At the r2SCAN meta-GGA level, LaTiB4 in P6/mmm shows a DOS(EF) of 0.31 per eV per atom.
According to r2SCAN meta-GGA, Sr₂Pd₄GeP₃ in P4̄m2 has a DOS(EF) of 0.54 per eV per atom.
According to r2SCAN meta-GGA, NbAl in Cmmm has a DOS(EF) of 0.41 per eV per atom.
According to r2SCAN meta-GGA, LaRh₃Cu₂ in P6/mmm has a DOS(EF) of 0.72 per eV per atom.